compound  system  method  remark  charge state stable for all Fermi levels in the Si band gap [e]
P_Si at a Si dangling-bond site backed by three Si atoms near the Si(001)/HfSiO4 interface  0.6 Å deep in Si, interface 2, bottom Si(001)/HfSiO4 interface  HISS  one site in one model; shallow levels aren't counted  0.00